Formula	Space group	Functional	Result
Ti6PdSe2	P-62m	r2SCAN meta-GGA	interband ε2 (0.5 eV) 83; interband ε2 (0.75 eV) 60; interband ε2 (1 eV) 37; interband ε2 (1.25 eV) 46; interband ε2 (1.5 eV) 32; interband ε2 (2 eV) 23
Ba4SrLa3Te8	R-3m	r2SCAN+rVV10	interband ε2 (0.5 eV) 4.1; interband ε2 (0.75 eV) 1.3; interband ε2 (1 eV) 0.71; interband ε2 (1.25 eV) 1.5; interband ε2 (1.5 eV) 1.5; interband ε2 (2 eV) 0.72
rhombohedral Cu<sub>2</sub>Ni<sub>7</sub>Y<sub>3</sub>	R-3m	r2SCAN meta-GGA	interband ε2 (3 eV) 12; interband ε2 (5 eV) 7.4
Ti3CuAl2C	Fd-3m	r2SCAN meta-GGA	interband ε2 (3 eV) 15; interband ε2 (5 eV) 11
tetragonal CoFeZr<sub>2</sub>	P4/mmm	r2SCAN meta-GGA	interband ε2 (3 eV) 19; interband ε2 (5 eV) 12
orthorhombic GaYSi	Imma	r2SCAN meta-GGA	interband ε2 (3 eV) 14; interband ε2 (5 eV) 9.4
monoclinic Cr<sub>2</sub>KO<sub>4</sub>	P2/m	r2SCAN+U	interband ε2 (3 eV) 0.03; interband ε2 (5 eV) 4.6
InGa2Al2	C2/m	r2SCAN meta-GGA	interband ε2 (3 eV) 15; interband ε2 (5 eV) 2.4
rhombohedral Ni<sub>7</sub>Sc<sub>3</sub>B<sub>2</sub>	R-3m	r2SCAN meta-GGA	interband ε2 (0.5 eV) 78; interband ε2 (0.75 eV) 50; interband ε2 (1 eV) 45; interband ε2 (1.25 eV) 29; interband ε2 (1.5 eV) 25; interband ε2 (2 eV) 24
hexagonal IrCo<sub>5</sub>	P-62m	r2SCAN meta-GGA	interband ε2 (3 eV) 20; interband ε2 (5 eV) 6.2
KNi2In9	P6/mmm	r2SCAN meta-GGA	interband ε2 (3 eV) 13; interband ε2 (5 eV) 4.4
thiospinel Zr<sub>2</sub>CuS<sub>4</sub>	-	r2SCAN meta-GGA	interband ε2 (0.5 eV) 3.8; interband ε2 (0.75 eV) 2.1; interband ε2 (1 eV) 1.8; interband ε2 (1.25 eV) 1.2; interband ε2 (1.5 eV) 1.6; interband ε2 (2 eV) 9.9
MoRh2Pd	Pmmn	r2SCAN meta-GGA	interband ε2 (0.5 eV) 90; interband ε2 (0.75 eV) 76; interband ε2 (1 eV) 55; interband ε2 (1.25 eV) 54; interband ε2 (1.5 eV) 46; interband ε2 (2 eV) 49
orthorhombic AlY<sub>2</sub>S	Cmcm	r2SCAN meta-GGA	interband ε2 (3 eV) 4.9; interband ε2 (5 eV) 6.8
BaAgAl2Sn	I4mm	r2SCAN meta-GGA	interband ε2 (0.5 eV) 31; interband ε2 (0.75 eV) 23; interband ε2 (1 eV) 10; interband ε2 (1.25 eV) 14; interband ε2 (1.5 eV) 16; interband ε2 (2 eV) 29
orthorhombic Cu<sub>5</sub>Ni<sub>5</sub>La<sub>2</sub>	Pmmm	r2SCAN meta-GGA	interband ε2 (0.5 eV) 55; interband ε2 (0.75 eV) 71; interband ε2 (1 eV) 50; interband ε2 (1.25 eV) 42; interband ε2 (1.5 eV) 31; interband ε2 (2 eV) 20
trigonal In<sub>3</sub>Ag<sub>8</sub>La	P3m1	r2SCAN meta-GGA	interband ε2 (0.5 eV) 145; interband ε2 (0.75 eV) 102; interband ε2 (1 eV) 67; interband ε2 (1.25 eV) 55; interband ε2 (1.5 eV) 36; interband ε2 (2 eV) 17
MgZrCuZn	F-43m	r2SCAN meta-GGA	interband ε2 (0.5 eV) 3.3; interband ε2 (0.75 eV) 11; interband ε2 (1 eV) 22; interband ε2 (1.25 eV) 30; interband ε2 (1.5 eV) 24; interband ε2 (2 eV) 15
orthorhombic GaCu<sub>2</sub>SrSi	Imm2	r2SCAN meta-GGA	interband ε2 (3 eV) 11; interband ε2 (5 eV) 6.6
rhombohedral In<sub>4</sub>YSrO<sub>8</sub>	R3m	r2SCAN meta-GGA	interband ε2 (3 eV) 0.30; interband ε2 (5 eV) 1.8
tetragonal Zn<sub>2</sub>Rh<sub>4</sub>Mg<sub>2</sub>B	I4/mmm	r2SCAN meta-GGA	interband ε2 (3 eV) 13; interband ε2 (5 eV) 6.1
TiNiAs2	Pnma	r2SCAN meta-GGA	interband ε2 (3 eV) 17; interband ε2 (5 eV) 12
AuSn4Te2Se	P2/m	r2SCAN+rVV10	interband ε2 (3 eV) 13; interband ε2 (5 eV) 3.9
tetragonal Au<sub>4</sub>Zr<sub>3</sub>	I4/mmm	r2SCAN meta-GGA	interband ε2 (0.5 eV) 30; interband ε2 (0.75 eV) 18; interband ε2 (1 eV) 20; interband ε2 (1.25 eV) 23; interband ε2 (1.5 eV) 19; interband ε2 (2 eV) 22
ZrRh2Zn	Fm-3m	r2SCAN meta-GGA	interband ε2 (3 eV) 14; interband ε2 (5 eV) 13
orthorhombic Zn<sub>3</sub>Pt<sub>4</sub>Y<sub>2</sub>	Cmce	r2SCAN meta-GGA	interband ε2 (3 eV) 14; interband ε2 (5 eV) 6.7
monoclinic Y<sub>6</sub>GeAs<sub>2</sub>Te<sub>3</sub>	C2/m	r2SCAN+rVV10	interband ε2 (0.5 eV) 1.6; interband ε2 (0.75 eV) 0.62; interband ε2 (1 eV) 0.58; interband ε2 (1.25 eV) 3.3; interband ε2 (1.5 eV) 4.5; interband ε2 (2 eV) 6.8
rhombohedral Fe<sub>6</sub>LiGe<sub>5</sub>	R-3m	r2SCAN meta-GGA	interband ε2 (3 eV) 14; interband ε2 (5 eV) 12
tetragonal In<sub>3</sub>Mg<sub>5</sub>Ba<sub>2</sub>	P-4m2	r2SCAN meta-GGA	interband ε2 (0.5 eV) 44; interband ε2 (0.75 eV) 28; interband ε2 (1 eV) 14; interband ε2 (1.25 eV) 17; interband ε2 (1.5 eV) 21; interband ε2 (2 eV) 19
rhombohedral Zn<sub>12</sub>Au<sub>6</sub>Rh	R-3m	r2SCAN meta-GGA	interband ε2 (3 eV) 11; interband ε2 (5 eV) 4.9
hexagonal RuTi<sub>5</sub>	P6<sub>3</sub>/mmc	r2SCAN meta-GGA	interband ε2 (3 eV) 19; interband ε2 (5 eV) 9.0
Y2ScP2	P4/mbm	r2SCAN meta-GGA	interband ε2 (3 eV) 12; interband ε2 (5 eV) 9.2